Crystal, Space group, System, Functional, CIE a*, Colour coordinate b*, Chroma C*, "Total solar absorptance of a smooth, flat surface [%]", Visible light transmission (VLT) at 10 nm film thickness [%], Photon-energy span of the hyperbolic band [eV]
Sc4SeS4, I4/m, "wavelength: 633, thickness: 10", r2SCAN meta-GGA, -10, -13, 16, 60, 82, 0.00